Formula	Space group	System	Functional	Result
(001)-oriented orthorhombic Mn$_8$Si$_2$B$_3$ surface	Pmmn	-	r2SCAN	DFT-r2SCAN adsorption energy of atomic nitrogen -1.15 eV
(0001)-oriented hexagonal Mo$_2$Ir$_2$B surface	P6$_3$/mmc	slab: large	r2SCAN	DFT-r2SCAN adsorption energy of atomic nitrogen -0.55 eV; DFT-r2SCAN adsorption energy of atomic oxygen 0.60 eV; E$_{ads}$(N) − E$_{ads}$(O) (r2SCAN) -1.15 eV
(101)-oriented orthorhombic Ni$_4$B$_3$ surface	-	slab: large	r2SCAN	DFT-r2SCAN adsorption energy of atomic nitrogen -1.39 eV; DFT-r2SCAN adsorption energy of atomic oxygen -0.80 eV; E$_{ads}$(N) − E$_{ads}$(O) (r2SCAN) -0.59 eV
(100)-oriented orthorhombic Mn$_2$FeOs$_2$Ir surface	Pmma	slab: large	r2SCAN	DFT-r2SCAN adsorption energy of atomic nitrogen -1.38 eV; DFT-r2SCAN adsorption energy of atomic oxygen -0.78 eV; E$_{ads}$(N) − E$_{ads}$(O) (r2SCAN) -0.59 eV
(001)-oriented cubic Mn$_{15}$ReN$_{16}$ surface	Im$\bar{3}$m	slab: large	r2SCAN	DFT-r2SCAN adsorption energy of atomic nitrogen 0.85 eV; DFT-r2SCAN adsorption energy of atomic oxygen 1.69 eV; E$_{ads}$(N) − E$_{ads}$(O) (r2SCAN) -0.84 eV
(112)-oriented tetragonal Fe$_2$MnAl surface	I4/mmm	slab: large	r2SCAN	DFT-r2SCAN adsorption energy of atomic nitrogen -0.83 eV; DFT-r2SCAN adsorption energy of atomic oxygen -1.09 eV; E$_{ads}$(N) − E$_{ads}$(O) (r2SCAN) 0.26 eV
(11$\bar{2}$1)-oriented hexagonal ZrSn$_2$ surface	P6$_2$22	-	r2SCAN	DFT-r2SCAN adsorption energy of atomic nitrogen -1.37 eV
(110)-oriented tetragonal LiPr$_2$Ni$_2$ surface	P4/mbm	-	r2SCAN	DFT-r2SCAN adsorption energy of atomic nitrogen -1.53 eV